Calculated properties

formula & case & functional & remark & rise of the departing fragment (at 13.3 fs) [Å] & rise of the departing fragment (at 25.3 fs) [Å] & rise of the departing fragment (at 41.8 fs) [Å] & rise of the departing fragment (at 59.8 fs) [Å] & rise of the departing fragment (at 79.3 fs) [Å] & rise of the departing fragment (at 101.8 fs) [Å] \\
\hline
amorphous HfO2 with 6.7 OH per nm², then modified (added HCl: 0.8 per nm²) & recoil ejection of HfCl from the surface, 20.41 eV recoil of HfCl as a whole along the outward surface normal, 6 Hf-O bonds to the surface, Hf 3.26 Å below the highest atom, 1.19 nm² cell, 0 K, single trajectory, departing fragment = kicked atoms plus any ligands still attached, minus any atoms that broke away & r2SCAN molecular dynamics & may be off, as the trajectory didn't conserve energy well; a learned potential made the glass & 0.56 & 1.01 & 1.54 & 2.03 & 2.52 & 3.02 \\